According to PBEsol, LaTlSe2 (space group R-3m) has a static εr of 21.2. At the PBEsol level, RbTaF6 (space group No. 225) shows a static εr of 3.6. According to PBEsol, KInCl3 (space group No. 146) (under biaxial strain of -1% in the (0001) plane) has a static εr of 9.7. At the PBEsol level, CsLiPdF6 (space group No. 149) shows a static εr of 5.5. According to r2SCAN, ordered Cs0.5Rb0.25K0.25Cl (space group No. 10) has a static εr of 5.3. According to r2SCAN, Ag2Sc2S3Se (space group C2) has a static εr of 8.9. At the r2SCAN level, CdTe (space group No. 136) (remark: doubtful) shows a static εr of 9.9. When CdTe (F-43m) is measured, the static permittivity is 10.5 (single crystal, 293 K, chemically polished, infrared reflectivity). At the PBEsol level, Ba3MoO6 (space group No. 12) (under biaxial strain of +1% in the (010) plane) shows a static εr of 39.6. According to r2SCAN, Cs4Pt2S2TeSe (space group Cm) (at 6 GPa) has a static εr of 8.4. According to PBEsol, CdBe4S2Se3 (space group No. 44) (uniaxially strained by -1.5% along [010]) has a static εr of 8.9. According to r2SCAN, Cs2PoBr2Cl4 (space group No. 139) has a static εr of 6.9. According to r2SCAN, Cs3AsO4 (space group No. 173) (fixed Tl3AsO4 cell) has a static εr of 6.0. According to r2SCAN, MgAs2O4 (space group C2/m) has a static εr of 9.1. According to PBEsol, SrGa4O7 (space group No. 15) (+1.5% uniaxial deformation along [010], cell otherwise fixed) has a static εr of 11.2. At the r2SCAN level, CuPS3 (space group No. 136) (at p = 4 GPa) shows a static εr of 8.9. According to PBEsol, CdInAlSe3Te (space group No. 1) (remark: doubtful) has a static εr of 11.1.